According to DFT (r2SCAN), H_i near the m-HfO2(001)/a-SiO2 interface (0.6 Å into the monoclinic HfO2 from interface 2, bonded to 1 O at charge +2, bonded to 1 Hf + 1 Si at charge -1) (remark: one site in one model; its depth differs with its charge; the same calculation in HSE06 missed its lab check) has a transition level above valence band of monoclinic HfO2 (+1/-1) of 3.30 eV.